At the PBEsol + Boltzmann transport with electron-phonon scattering level, rock-salt ZrN in Fm-3m (remark: the same calculation in r2SCAN missed its lab check) shows a phonon contribution to the electrical resistivity at 295 K of 10.9 micro-ohm cm and a λ_mfp at 295 K, from ρλ/ρe-ph of 6.06 nm.